Calculated properties

| compound | theory | remark | electronic energy change of the reaction, ΔE [eV] | Gibbs free energy of reaction at 200 °C and 1 bar partial pressure of each gas [eV] | Gibbs free energy of reaction at 300 °C and 1 bar partial pressure of each gas [eV] | Gibbs free energy of reaction at 400 °C and 1 bar partial pressure of each gas [eV] |
|---|---|---|---|---|---|---|
| reaction MoF5(g) → 1/6 Mo(s) + 5/6 MoF6(g) | RPBE//rev-vdW-DF2 | this method missed its lab check, putting depositions too far uphill | -0.28 | 0.09 | 0.17 | 0.24 |